Q: What does HSE06 on r2SCAN geometries give for In2O3 (Ia-3) with I on 2.08% of the O sites (9.5×10²⁰ cm⁻³) (periodic array of neutral dopants, at the undoped r2SCAN lattice, no spin-orbit coupling) (remark: not checked against measurements)?
A: The E_F − E_C (undoped host with the same number of electrons in jellium) is 1.230 eV.

Q: What does TASK on r2SCAN geometries give for bismuth-doped Si3Ge (P-4m2) containing 1.9×10²⁰ cm⁻³ of substitutional Bi_Si (0.521% of that sublattice) (ordered alloy, neutral dopant supercell, mm2 site bonded to 2 Si and 2 Ge, cell not relaxed after doping (undoped r2SCAN lattice), no spin-orbit) (remark: not checked against measurements; another form is close in energy, and other methods may prefer it; the sampled k-points may miss some valleys)?
A: The E_F − E_C (undoped host with the same number of electrons in jellium) is 0.269 eV.

Q: What does HSE06 on r2SCAN geometries give for In_Zn-doped Zn2SnO4 (P4122) at 12.5% site fraction, 3.1×10²¹ In/cm³ (periodic supercell, dopant charge state q = 0, site next to 4 O, undoped r2SCAN cell parameters, site point group 2, SOC not included) (remark: not checked against measurements; another form is close in energy, and other methods may prefer it; the Fermi level is uncertain)?
A: The E_F − E_CBM is 2.019 eV.

Task: estimate the TASK on r2SCAN geometries result for W_Zn-doped Zn2SnO4 (P4122) at 6.25% site fraction, 1.5×10²¹ W/cm³ (periodic supercell, dopant charge state q = 0, site next to 6 O, undoped r2SCAN cell parameters, site point group 2, SOC not included) (remark: not checked against measurements).
Answer: E_F − E_C (rigid-band approximation, undoped host at the same electron concentration) 1.286 eV and DOS at the Fermi level in the rigid-band approximation (undoped host, same electron density) 2.3e+21 per eV per cm³

Q: What does LAK on r2SCAN geometries give for Si-substituted R3m InGaZnO4 (Ga-site fraction 4%, dopant density 4.9×10²⁰ cm⁻³) (host crystal with unmixed Ga and Zn layers at its undoped r2SCAN lattice constants, regularly spaced neutral dopants, without spin-orbit effects) (remark: not checked against measurements)?
A: The E_F − E_C (undoped host with the same number of electrons in jellium) is 0.763 eV.

Q: What does r2SCAN give for MgZnO2:Al (Pmc2₁, No. 26) with Al substituting for 3.12% of the Zn (6.6×10²⁰ cm⁻³) (ordered alloy, neutral dopants in a periodic supercell, undoped r2SCAN lattice parameters, without SOC) (remark: not checked against measurements)?
A: The E_F − E_C (rigid-band approximation, undoped host at the same electron concentration) is 0.752 eV and the DOS at the Fermi level in the rigid-band approximation (undoped host, same electron density) is 1.6e+21 per eV per cm³.